Q: What does PBE+D3 give for Al2AsPO8 (I-4)?
A: The volume is 15.2 Å³/atom.

Q: What does PBEsol give for Cu<sub>3</sub>TaSe<sub>3</sub>S (R3m)?
A: The mean electron effective mass is 1.11 m_e.